Simulation summary

According to PBEsol+U, orthorhombic LiCuIn₂Te₂Se₂ (Fmm2, orthorhombic) (remark: doubtful: it includes the strain energy of another functional's geometry) has an energy relative to the composition-weighted average of LiCuIn₂Te₄ and LiCuIn₂Se₄ in their I4̄2m forms of 13.7 meV per atom.
At the SCAN level, LiCuIn2TeSe3 (Cm) (remark: doubtful: it includes the strain energy of another functional's geometry) shows an energy relative to the composition-weighted average of LiCuIn₂Te₄ and LiCuIn₂Se₄ in their I4̄2m forms of 8.186 meV per atom.